Stillinger-Weber (force field) predicts that ZnHg<sub>6</sub>SeTe<sub>6</sub> [R3m] (+1% [0001] uniaxial strain) has an E<sub>strain</sub> of 0.522 meV atom⁻¹ and a uniaxial stress (tension positive) of 0.521 GPa. r²SCAN gives anatase titanium dioxide (ε = -2.25% along [001], all other strain components zero) an E<sub>strain</sub> of 4.395 meV atom⁻¹ and a uniaxial stress (tension positive) of -4.683 GPa. GGA-PBE predicts that MnFe2Co [C2/m] (-3.6% uniaxial strain along [100], other dimensions held) (remark: doubtful) has an E<sub>strain</sub> of 17.08 meV atom⁻¹. MACE-MPA-0 (machine-learned potential) predicts that hexagonal NiMg<sub>2</sub> [P6<sub>2</sub>22] (+0.75% (10-10) biaxial strain) has an E<sub>strain</sub> of 0.716 meV atom⁻¹ and an avg. in-plane stress (+ = tension) of 0.875 GPa. GGA-PBEsol predicts that Cu<sub>2</sub>CN<sub>2</sub> [I4/mmm] ((100) plane strained biaxially by -2.25%, remaining dimensions unchanged) has an E<sub>strain</sub> of 12.34 meV atom⁻¹ and an avg. in-plane stress (+ = tension) of -7.349 GPa. GGA-PBEsol predicts that Sn<sub>3</sub>S<sub>2</sub>Se [P-3m1] (ε = +1% along [11-20], all other strain components zero) has an E<sub>strain</sub> of 0.711 meV atom⁻¹ and a uniaxial stress (tension positive) of 0.979 GPa. r²SCAN gives Sr<sub>6</sub>Li<sub>2</sub>SbAsO<sub>12</sub> [R-3] (+0.8% (11-20) biaxial strain) an E<sub>strain</sub> of 1.075 meV atom⁻¹ and an avg. in-plane stress (+ = tension) of 1.552 GPa. MACE-MPA-0 (machine-learned potential) gives infinite-layer CuCaO<sub>2</sub> (+1.2% (001) biaxial strain) an E<sub>strain</sub> of 4.273 meV atom⁻¹ and an avg. in-plane stress (+ = tension) of 4.626 GPa. MACE-MPA-0 (machine-learned potential) gives WMoN2 [Imm2] (+0.5% uniaxial strain along [010]) an E<sub>strain</sub> of 0.643 meV atom⁻¹ and a uniaxial stress (tension positive) of 4.143 GPa. r²SCAN gives CsRbSr<sub>2</sub>Cl<sub>6</sub> (cesium rubidium strontium chloride) [Amm2] (-1% (001) biaxial strain) an E<sub>strain</sub> of 0.669 meV atom⁻¹ and an avg. in-plane stress (+ = tension) of -0.276 GPa. PET-MAD-S 1.6+D3(BJ) (machine-learned potential) predicts that stannite-type GaZn<sub>2</sub>CuS<sub>4</sub> (ε = +2% along [001], all other strain components zero) has an E<sub>strain</sub> of 2.436 meV atom⁻¹ and a uniaxial stress (tension positive) of 2.054 GPa. GGA-PBEsol gives BiLi<sub>2</sub>SbO<sub>6</sub> [R3] (+0.8% (0001) biaxial strain) an E<sub>strain</sub> of 1.072 meV atom⁻¹ and an avg. in-plane stress (+ = tension) of 2.164 GPa. PET-OMat-S+D3(BJ) (machine-learned potential) gives Mg<sub>4</sub>CdZnAs<sub>4</sub> (magnesium cadmium zinc arsenide) [Pm] (-0.5% (100) biaxial strain) an E<sub>strain</sub> of 0.312 meV atom⁻¹ and an avg. in-plane stress (+ = tension) of -0.497 GPa. PBE+D3(BJ) gives WNb3Se7Te [P3m1] (-1.5% biaxial strain in the (0001) plane) an E<sub>strain</sub> of 5.874 meV atom⁻¹ and an avg. in-plane stress (+ = tension) of -2.740 GPa. PBE+D3(BJ) predicts that ordered AlSe<sub>0.5</sub>S<sub>0.5</sub> [P-6m2] (-3.6% (0001) biaxial strain) has an E<sub>strain</sub> of 25.18 meV atom⁻¹ and an avg. in-plane stress (+ = tension) of -5.156 GPa. r²SCAN gives InAl<sub>2</sub>N<sub>3</sub> (indium aluminum nitride) [Cmc2<sub>1</sub>] (ε = +1.5% along [001], all other strain components zero) an E<sub>strain</sub> of 2.361 meV atom⁻¹ and a uniaxial stress (tension positive) of 4.373 GPa.